Calculated properties

formula  space group  theory  modulus of rigidity [GPa]  modulus of elasticity [GPa]
ScVN2  P63/mmc  r2SCAN  197  477
BiNiO2F  Cm  r2SCAN+rVV10  42  110